crystal	space group	case	functional	result
HfZrNbN3	P3m1, #156	-	DFT (r2SCAN)	DOS within ~0.2 eV of EF 0.345 states/eV per atom
D022 TaAl3	I4/mmm, #139	-	DFT-PBEsol	DOS within ~0.2 eV of EF 0.158 states/eV per atom; Fermi-surface average of vF 3.522 10⁵ m/s
Ta4VC5	C2/m, #12	at 9 GPa	SCAN	DOS within ~0.2 eV of EF 0.324 states/eV per atom
Hg2SSe	P4/mmm	-	rVV10	DOS within ~0.2 eV of EF 0.517 states/eV per atom; Fermi-surface average of vF 5.287 10⁵ m/s; energy relative to the Amm2 phase -81.50 meV/atom